DFT results

H-decorated P_Si near the (001) Si–SiO2 interface, in the silicon, 7.8 Å away from interface 1
functional: HISS
remark: one site in one model; the passivant doesn't stay bonded at the defect; the same calculation in HSE06 missed its lab check
+2/0 CTL with respect to the VBM of Si: 0.48 eV

S-for-Si substitution near the Si4O5N2/Si(001) interface, in the silicon, 2.9 Å away from interface 1
functional: HISS
remark: one site in one model; the same calculation in HSE06 missed its lab check
+2/+1 CTL with respect to the VBM of Si: 0.38 eV
+1/0 CTL with respect to the VBM of Si: 1.17 eV

interstitial H near the interface of Si3N4 on Si(111), 2.4 Å into the Si from interface 1, bonded to 1 Si at charge +1, bonded to 1 Si at charge -1
functional: TASK
remark: one site in one model; one charge is only metastable; the same calculation in HSE06 missed its lab check
+1/0 CTL with respect to the VBM of Si: 1.38 eV
+1/-1 CTL with respect to the VBM of Si: 1.08 eV

silicon vacancy close to the Si(001)/HfO2 interface, 3.1 Å beneath the top (001) surface of Si in contact with HfO2, interface 1
functional: HSE06
remark: one site in one model; includes a wider rearrangement of the stack; this method missed its lab check
0/-2 CTL with respect to the VBM of Si: 1.08 eV

interstitial Si near the interface of HfO2/SiO2 on Si(001), 1.7 Å into the amorphous SiO2 from interface 2, the first interface of SiO2 with HfO2, bonded to 2 O at charge +2, bonded to 3 O + 1 Si at charge 0
functional: HISS
remark: one site in one model; includes a wider rearrangement of the stack; not converged with the cell's size; the same calculation in HSE06 missed its lab check
+2/+1 CTL with respect to the VBM of Si: 1.36 eV

O vacancy near the interface of a Hf0.5Zr0.5O2 and SiO2 bilayer on Si(001), Hf0.5Zr0.5O2 outermost, 4.6 Å into the amorphous Hf0.5Zr0.5O2 from interface 2, the first interface of SiO2 with Hf0.5Zr0.5O2, at a site bonded to 2 Hf + 1 Zr
functional: HSE06
remark: one site in one model; one charge is only metastable; the glass itself may hold the carrier; a nearby site is lower; a lower state of another sort isn't counted; not converged with the cell's size; a lower structure may be missing; this method missed its lab check
+2/0 CTL with respect to the VBM of Si: 1.31 eV
thermodynamic transition level (+2/0), energy below the conduction band minimum of Si: -0.19 eV
thermodynamic charge-state transition energy (+2/0) measured from the valence band top of amorphous SiO2: 4.79 eV
thermodynamic transition level (+2/0), energy below the conduction band minimum of amorphous SiO2: 2.69 eV
thermodynamic charge-state transition energy (+2/0) measured from the valence band top of amorphous Hf0.5Zr0.5O2: 4.48 eV
thermodynamic transition level (+2/0), energy below the conduction band minimum of amorphous Hf0.5Zr0.5O2: 0.82 eV

O vacancy near the interface of an Al2O3 and SiO2 bilayer on Si(001), Al2O3 outermost, bottom Si(001)/a-SiO2 interface #4, 0.9 Å into the a-SiO2, site bonded to 2 Si
functional: HISS
remark: one site in one model; one charge is only metastable; includes a wider rearrangement of the stack; the same calculation in HSE06 missed its lab check
+2/0 CTL with respect to the VBM of Si: -0.58 eV